DFT results

clean Cu(111) surface, surface Cu atom (bonded to 9 Cu, and to N of the adsorbate; 0.2 Å above the adsorbate-free surface's top heavy atom; one of 2 alike) beside the adsorbed product of the step SiH3(NiPr2) → SiH3* + NiPr2*, surface coverage 1.14 nm⁻²
functional: PBEsol ΔSCF on r²SCAN+rVV10 geometries
remark: its lab check passed, but had no case like this; the product may have lower forms
Cu 2p3/2 binding energy (referenced to the Fermi level, calibrated to one measured line): 932.48 eV
ΔBE(Cu 2p3/2) vs. the substrate peak: -0.33 eV